Simulation summary

SiHN(CH3)2(ads) → SiN(CH3)2(ads) + H(ads) on Si-terminated IrSi(011) (axes b < a < c)
functional: r2SCAN+rVV10//rev-vdW-DF2
remark: the same calculation in rev-vdW-DF2 missed its lab check; the saddle has no imaginary mode on a rigid slab
ETS − EIS, with the adsorbed reactant as initial state: 1.16 eV

SiF* dissociation to F* and Si* on the Ir(111) surface
functional: r2SCAN+rVV10//rev-vdW-DF2
remark: the same calculation in rev-vdW-DF2 missed its lab check
ETS − EIS, with the adsorbed reactant as initial state: 2.27 eV

elementary step BHCl2* + * → BCl2* + H* on Mo(111)
functional: optB88-vdW//rev-vdW-DF2
remark: the same calculation in rev-vdW-DF2 missed its lab check; further bonds break past the saddle
ETS − EIS, with the adsorbed reactant as initial state: 0.76 eV
apparent activation energy relative to the gas-phase reactant: -1.74 eV

reaction star-C4* → CCC* + C* on Al/Ni-terminated NiAl(110), star-C4: three bare carbon atoms around a fourth
functional: optB88-vdW//rev-vdW-DF2
remark: the same calculation in rev-vdW-DF2 missed its lab check
ETS − EIS, with the adsorbed reactant as initial state: 0.73 eV

the reaction acac* → CH3C(O)CHC(CH2)O* + H* on Al/Sc-terminated Al3Sc(111), acac: acetylacetonate
functional: r2SCAN+rVV10//rev-vdW-DF2
remark: the same calculation in rev-vdW-DF2 missed its lab check
ETS − EIS, with the adsorbed reactant as initial state: 0.78 eV

dissociation of adsorbed Cp into adsorbed cyclo[CCHCHCHCH] and an adsorbed H atom on the Si-terminated CoSi2(111) surface
functional: RPBE//rev-vdW-DF2
ETS − EIS, with the adsorbed reactant as initial state: 0.66 eV

the reaction Si2* → 2 Si* on Si-terminated TaSi2(10-12)
functional: r2SCAN+rVV10//rev-vdW-DF2
remark: the same calculation in rev-vdW-DF2 missed its lab check; the surface itself rearranges; the saddle has no imaginary mode on a rigid slab
ETS − EIS, with the adsorbed reactant as initial state: 0.83 eV

the reaction Al(N(CH3)2)(dmap)* → Al(N(CH3)2)* + dmap* on Al-terminated θ-CuAl2(001), dmap: 1-dimethylamino-2-propoxide
functional: RPBE//rev-vdW-DF2
ETS − EIS, with the adsorbed reactant as initial state: 1.48 eV

the reaction CH* → C* + H* on W(110)
functional: rev-vdW-DF2
remark: this method missed its lab check
ETS − EIS, with the adsorbed reactant as initial state: 1.28 eV

the reaction MoF3* → MoF2* + F* on Si-terminated Mo5Si3(110)
functional: optB88-vdW//rev-vdW-DF2
remark: the same calculation in rev-vdW-DF2 missed its lab check
ETS − EIS, with the adsorbed reactant as initial state: 0.19 eV

surface reaction PH(ads) → H(ads) + P(ads) on Al-terminated RuAl(100)
functional: r2SCAN+rVV10//rev-vdW-DF2
remark: the same calculation in rev-vdW-DF2 missed its lab check
ETS − EIS, with the adsorbed reactant as initial state: 0.23 eV

elementary step CCCH2O* + * → CH2CC* + O* on Cu(111)
functional: RPBE//rev-vdW-DF2
ETS − EIS, with the adsorbed reactant as initial state: 0.79 eV